{"compound": "a-In–Ga–Zn–O with cation ratio In:Ga:Zn = 1:4:1", "system": "O atom (bonded to 1 In, 2 Ga and 1 Zn at 1.97 to 2.31 Å), quenched sample no. 4, free of defects", "method": "r2SCAN with semicore states", "remark": "such values missed their lab check; a learned potential made the glass", "nuclear quadrupole coupling constant C_Q of ¹⁷O [MHz]": 3.31}